## amorphous InGaZnO4 generated with a cooling rate of 270 K/ps, Zn atom (with a share of the trapped electrons; neighbours O at 1.98, 2.12 and 2.14 Å; nearest metal Zn at 2.57 Å; 1.67 Å from the defect) at an O vacancy (charge 0; the missing O was bonded to 1 In and 2 Zn; nearest metals Zn at 1.7 Å, Zn at 1.7 Å, In at 2.5 Å, Ga at 3.6 Å and Zn at 3.6 Å)
r2SCAN ΔSCF results
remark: not checked against measurements; a learned potential made the glass
Zn 2p chemical shift in binding energy, referenced to the average of all Zn sites in the defect-free film: -0.32 eV